DFT results

cerium ruthenium silicide CeRu₂Si₂ (space group #139) | GGA-PBEsol | lowest optical phonon at the zone centre (negative if imaginary) 118.0 cm⁻¹
Ag2Se (space group Fm-3m) | PET-OMAD-S (machine-learned potential) | lowest optical phonon at the zone centre (negative if imaginary) 74.53 cm⁻¹
Ga2Al2PSb3 (space group Pm), +1.5% biaxial strain in the (001) plane | MACE-MPA-0+D3(BJ) (machine-learned potential) | lowest optical phonon at the zone centre (negative if imaginary) 51.63 cm⁻¹
D022 TiAl3 (space group I4/mmm) | GGA-PBEsol | lowest optical phonon at the zone centre (negative if imaginary) 202.5 cm⁻¹